formula	case	functional	remark	result
a-SiO2 after densification	one triplet O2 molecule, at one cell's bottleneck, in a ring of 7 Si and 7 O atoms, centred 1.87 Å from the nearest atom of the undisturbed glass, closest contact O to O 2.36 Å	transition-state theory on r²SCAN+rVV10	not checked against measurements; the glass is a bond-switching model; the search can miss sites where the gas takes an electron or reacts; uncertain by an order of magnitude or more; a real film may be far more permeable	log10 of the permeability in mol/(m s Pa) (that cell's, dilute gas, 25 °C) -48.7; log10 of the permeability in mol/(m s Pa) (that cell's, dilute gas, 200 °C) -36.6; log10 of the permeability in mol/(m s Pa) (that cell's, dilute gas, 400 °C) -30.4; log10 of the permeability in mol/(m s Pa) (that cell's, dilute gas, 900 °C) -24.0
porous organosilicate glass (SiCOH) with two methyl groups to three Si (modelled as Si27C18O45H54)	one Cl2 molecule	transition-state theory on rev-vdW-DF2 on r²SCAN+rVV10 geometries	not checked against measurements; the glass is a bond-switching model; for the intact gas, which may also react with the glass; uncertain by an order of magnitude or more; a real film may be far more permeable; in some cells what the saddle joins is unconfirmed, or one of the path's saddles is unconfirmed, so the barrier may be too low, or the top is approximate, as no saddle converged, or a lower path may be missing, or the barrier is only a lower bound for its path	log10 of the permeability in mol/(m s Pa) (dilute gas, 200 °C, median over 5 cells) -12.3; log10 of the permeability in mol/(m s Pa) (dilute gas, 400 °C, median over 5 cells) -12.8